Simulation summary

According to DFT-r2SCAN, the (021) surface of orthorhombic VMo (No. 65) has a surface energy of 3.2 J/m².
According to DFT-r2SCAN, the (01-15) surface of rhombohedral DyAgO2 (No. 166) has a surface energy of 1.0 J/m².
According to r²SCAN+rVV10, the (10-1) surface of monoclinic Ga3SbTe3 (No. 8) has a surface energy of 0.5 J/m².
According to DFT-r2SCAN, the (211) surface of tetragonal MnBe15Sn16P32 (No. 81) (remark: may be polar) has a surface energy of 1.0 J/m².
According to DFT-r2SCAN, the (101) surface of NaCu6In6 (Immm) has a surface energy of 0.8 J/m².
According to DFT-r2SCAN, the (11-23) surface of rhombohedral Fe4RhGa2 (No. 166) has a surface energy of 2.0 J/m².
At the DFT-r2SCAN level, the (102) surface of MoPd (Pmma) shows a surface energy of 2.4 J/m².
At the r²SCAN+rVV10 level, the (110) surface of orthorhombic K2SiAs2 (No. 72) shows a surface energy of 0.3 J/m².
At the DFT-r2SCAN level, the (001) surface of orthorhombic strontium indium sulfide (No. 74) shows a surface energy of 0.2 J/m².
At the r²SCAN+rVV10 level, the (011) surface of orthorhombic Cu2GaTe3 (No. 44) shows a surface energy of 0.5 J/m².
According to DFT-r2SCAN, the (111) surface of triclinic Zn3Mn2Ta4O16 (No. 1) has a surface energy of 1.0 J/m².
According to r²SCAN+rVV10, the (02-21) surface of SrGe2 (P-3m1) has a surface energy of 0.8 J/m².
According to DFT-r2SCAN, the (001) surface of tetragonal Mn6FeSnN2 (No. 123) has a surface energy of 1.0 J/m².
According to DFT-r2SCAN, the (10-1) surface of monoclinic Y4In2O (No. 11) has a surface energy of 0.8 J/m².
According to DFT-r2SCAN, the (10-17) surface of rhombohedral calcium hafnate (No. 148) has a surface energy of 1.1 J/m².
At the DFT-r2SCAN level, the (10-12) surface of hexagonal Hf2TiN (No. 194) shows a surface energy of 2.1 J/m².